DFT results

PBEsol+D3(BJ) predicts that ordered Ge1.5Si1.5N4 (space group R3) (remark: doubtful) has a directionally averaged hole effective mass (harmonic mean) of 1.435 m0.
GLLB-SC predicts that Li5PS4Cl2 (space group Amm2) (-0.5% biaxial strain in the (001) plane) has a directionally averaged hole effective mass (harmonic mean) of 1.558 m0.
rev-vdW-DF2 predicts that ordered Sn0.875Ge0.125O (space group Cm) has a directionally averaged hole effective mass (harmonic mean) of 1.036 m0.
rev-vdW-DF2 predicts that SnGe3Se3Te (space group Pm) has a directionally averaged hole effective mass (harmonic mean) of 0.249 m0, a Voigt–Reuss–Hill shear modulus of 15.00 GPa, a modulus of elasticity (Hill average) of 38.03 GPa and a VRH Poisson's ratio of 0.268.
PBE+D3(BJ) predicts that an atomically thin sheet of ordered Bi2S1.5Te1.5 (+0.8% biaxial strain in its plane) (remark: doubtful) has a directionally averaged hole effective mass (harmonic mean) of 0.286 m0.
WC predicts that NaAuBr2 (space group R-3m) (at 1 GPa) (remark: doubtful) has a directionally averaged hole effective mass (harmonic mean) of 0.936 m0.
WC gives ScCu2GaO4 (space group P-3m1) (remark: doubtful) a directionally averaged hole effective mass (harmonic mean) of 1.032 m0.
r2SCAN predicts that Cd3ZnS2Se2 (space group Pm) (+1.5% uniaxial strain along [010]) has a directionally averaged hole effective mass (harmonic mean) of 0.339 m0.
PBE gives GaAl3PAs3 (space group Cm) (+1.6% uniaxial strain along [010], other dimensions held) a directionally averaged hole effective mass (harmonic mean) of 0.212 m0, an E_strain of 2.312 meV atom⁻¹ and a σ (uniaxial, tension positive) of 2.053 GPa.
mBJ predicts that B-Nb2O5 (-1.5% uniaxial strain along [100]) has a directionally averaged hole effective mass (harmonic mean) of 3.711 m0.
PBEsol gives Sc3AlO6 (space group Cm) (on the lattice of Ga3AlO6) (remark: doubtful) a directionally averaged hole effective mass (harmonic mean) of 2.307 m0.
vdW-DF-C09 gives LiLaBr4 (space group R-3m) a directionally averaged hole effective mass (harmonic mean) of 1.552 m0.
PBEsol gives ZrSiC2 (space group P3m1) (-0.8% biaxial strain in the (0001) plane) a directionally averaged hole effective mass (harmonic mean) of 0.974 m0, an E_strain of 1.790 meV atom⁻¹ and an average in-plane normal stress (+ tensile, − compressive) of -2.749 GPa.
LDA predicts that CuTaO3 (space group R-3c) has a directionally averaged hole effective mass (harmonic mean) of 2.547 m0.
mBJ predicts that ScLuTa2O8 (space group P2) has a directionally averaged hole effective mass (harmonic mean) of 2.362 m0.
r2SCAN predicts that B6O (space group R-3m) (-1.5% uniaxial strain along [0001]) (remark: doubtful) has a directionally averaged hole effective mass (harmonic mean) of 0.495 m0.
GLLB-SC gives ScNbO4 (space group P-4m2) a directionally averaged hole effective mass (harmonic mean) of 1.353 m0.
LDA predicts that ordered Cd0.2Zn0.8Se (space group I-4m2) (+1.2% biaxial strain in the (001) plane) has a directionally averaged hole effective mass (harmonic mean) of 0.192 m0, an E_strain of 1.527 meV atom⁻¹ and an average in-plane normal stress (+ tensile, − compressive) of 0.880 GPa.
PBEsol gives 27R-SiC (-2.4% biaxial strain in the (0001) plane) a directionally averaged hole effective mass (harmonic mean) of 0.739 m0, an E_strain of 23.56 meV atom⁻¹ and an average in-plane normal stress (+ tensile, − compressive) of -15.81 GPa. As measured, unstrained SiC (phase not stated) has a hole mass of 1 m_e.
r2SCAN predicts that K2TaNbO6 (space group R3m) (remark: doubtful) has a directionally averaged hole effective mass (harmonic mean) of 1.448 m0.
PBEsol predicts that KAgAlF5 (space group Pmmm) (+1.12% shear strain between [001] and [100]) (remark: doubtful) has a directionally averaged hole effective mass (harmonic mean) of 4.949 m0.
RPBE predicts that Li6NbAsO8 (space group P2) (+1% uniaxial strain along [010]) (remark: doubtful) has a directionally averaged hole effective mass (harmonic mean) of 1.931 m0.
PBE+D3(BJ) predicts that W3MoS4Se4 (space group P3m1) (-3% biaxial strain in the (0001) plane) (remark: doubtful) has a directionally averaged hole effective mass (harmonic mean) of 0.793 m0.
GLLB-SC predicts that ordered TlCl0.5I0.5 (space group Amm2) has a directionally averaged hole effective mass (harmonic mean) of 0.365 m0.